First-principles data

In3AuSn (space group Cm), -3% uniaxial strain along [010], other dimensions held
functional: DFT-PBE
calculated energy band gap: 0.00 eV